Simulation summary

GW (G₀W₀@PBE) gives the indium aluminum nitride InAlN₂ [P3m1, no. 156] (+1.6% biaxial strain in the (0001) plane, other dimensions held) a computed smallest direct gap of 1.804 eV. In experiments on Al0.5In0.5N (alloy, wurtzite, P63mc), the optical gap is 2.56 eV (film, sputtered on sapphire, degenerate n-type 10^20-10^21 cm-3, Burstein-Moss shifted).
rev-vdW-DF2 predicts that rock-salt BaSe (-2% uniaxial strain along [111]) has a computed smallest direct gap of 2.256 eV. When unstrained BaSe (NaCl structure, Fm-3m) is measured, the smallest direct gap is 3.66 eV (2 K, at X).